Simulation summary

Ba3P2S8 (space group R-3m) by r2SCAN+rVV10 => magnetic moment 0.00 μB/atom